DFT results

With r²SCAN+rVV10, we obtain for Na4Ag2MnCl8 [I4/mmm] a volume of 22.3 Å³ per atom.
Calculations on Ba2 C1 Cs1 F4 N5 Sr1 [Cmme, #67] with r²SCAN+rVV10 yield a bulk modulus of 48 GPa.
Calculations on La3 O6 Tl1 [R-3, #148] with HSEsol yield a formation energy of -2.85 eV per atom.
With r2SCAN, we obtain for Ac1 Co2 Si2 (001) [Pnma, #62] (no spin) a surface energy of 1.10 J/m².
With HSE06, we obtain for Ag1 In1 S4 Zn2 [I-4, #82] a volume of 22.2 Å³ per atom.
With r2SCAN, we obtain for Al1 Ni5 P1 (101) [P4/mmm, #123] (no spin) a work function of 4.35 eV.
With r²SCAN+rVV10, we obtain for α-NaFeO2-type SrHfN2 a magnetic moment of 0.00 μB per atom.
With r2SCAN, we obtain for N4 Sn3 Ti6 [P-6m2, #187] a formation energy of -1.25 eV per atom.
With r²SCAN+U, we obtain for NiCr3Ru4(BO3)8 [R-3] a volume of 9.0 Å³ per atom.
With r2SCAN, we obtain for Ca1 Zr35 [P-6m2, #187] a magnetic moment of 0.00 μB per atom.
With r2SCAN, we obtain for K2 O4 Re1 [I4/mmm, #139] a bulk modulus of 80 GPa.
With r²SCAN+U, we obtain for yttrium chromite [Pnma, #62] a formation energy of -3.23 eV per atom.